| Compound | Space group | System | Functional | Remark | Result |
|---|---|---|---|---|---|
| monoclinic HfO2 | P21/c | Ir on Hf's site, net spin 0 μB at charge -1 and 1 μB at charge -2 | HSE06 + one-dimensional multiphonon theory | a lower electronic state was found; one charge is never the lowest (negative U); the carrier changes its orbital on the way; one vibration describes it poorly; the host also self-traps holes; from an extrapolated curve; other routes probably dominate; such values missed their lab check badly, and real capture can be far faster | direct multiphonon-emission cross section for valence-band hole capture at 300 K, q = -2 7.6e-24 cm²; direct multiphonon-emission cross section for valence-band hole capture at 150 K, q = -2 1.6e-24 cm²; direct multiphonon-emission cross section for valence-band hole capture at 450 K, q = -2 4.7e-23 cm²; direct multiphonon rate coefficient for hole capture at T = 300 K into the defect with initial charge q = -2 5e-17 cm³/s; apparent activation energy E<sub>σ</sub> for hole capture at charge -2, from the cross-section near 300 K 0.09 eV |
| the gas-phase dissociation SbH2(NEtMe) → SbH2 + NEtMe | - | - | B2GP-PLYP-D3(BJ)//ωB97X-D3(BJ) | not checked against measurements | bond dissociation energy (BDE) at 0 K 2.03 eV |